Calculated properties

Cu2La3Sn4 (C2/m), -1% biaxial strain in the (100) plane
functional: GGA-PBEsol
DOS within ~0.2 eV of EF: 0.434 states/eV per atom
strain energy: 2.599 meV per atom
average of the two in-plane principal stresses (tension taken as positive): -1.628 GPa